Calculated properties

[r2SCAN with independent particles and HSE06's gap, at 589 nm] YSiBr5 (No. 11): double refraction at 589 nm (if that is longer than the direct-gap wavelength) = 0.157, n at 589 nm (for ħω < direct E_g) = 1.92
[r2SCAN with independent particles and HSE06's gap, at 589 nm] KGaSe2 (No. 119): double refraction at 589 nm (if that is longer than the direct-gap wavelength) = 0.009, n at 589 nm (for ħω < direct E_g) = 2.47
[r2SCAN with independent particles and HSE06's gap, at 589 nm] Y5Si3N9 (Cmce): double refraction at 589 nm (if that is longer than the direct-gap wavelength) = 0.079, n at 589 nm (for ħω < direct E_g) = 2.52
[r2SCAN with independent particles and HSE06's gap, at 589 nm] Mg2AsI6Br (No. 2): double refraction at 589 nm (if that is longer than the direct-gap wavelength) = 0.216, n at 589 nm (for ħω < direct E_g) = 2.38
[r2SCAN with independent particles and HSE06's gap, at 589 nm] TlLuO2 (R-3m): double refraction at 589 nm (if that is longer than the direct-gap wavelength) = 0.489, n at 589 nm (for ħω < direct E_g) = 2.88
[r2SCAN+rVV10 with independent particles and HSE06's gap, at 589 nm] Dy9S8F11 (No. 194) (remark: 4f levels left out): double refraction at 589 nm (if that is longer than the direct-gap wavelength) = 0.005, n at 589 nm (for ħω < direct E_g) = 2.28
[r2SCAN+rVV10 with independent particles and HSE06's gap, at 589 nm] MoI3 (molybdenum triiodide) (No. 59): double refraction at 589 nm (if that is longer than the direct-gap wavelength) = 0.440, n at 589 nm (for ħω < direct E_g) = 2.69
[r2SCAN with independent particles and HSE06's gap, at 589 nm] Ba4BiZr2SbO12 (No. 146): double refraction at 589 nm (if that is longer than the direct-gap wavelength) = 0.020, n at 589 nm (for ħω < direct E_g) = 2.15